Calculated properties

HSE06 gives an O vacancy near the interface of Si4O5N2 on Si(001) (3.4 Å into the amorphous Si4O5N2 from interface 2, at a site bonded to 2 Si) (remark: one site in one model; one charge is only metastable; this method missed its lab check) a +1/0 trap level above the valence band edge of amorphous Si$_{4}$O$_{5}$N$_{2}$ of 1.13 eV and an E$_{c}$ − E(+1/0), amorphous Si$_{4}$O$_{5}$N$_{2}$ of 4.87 eV.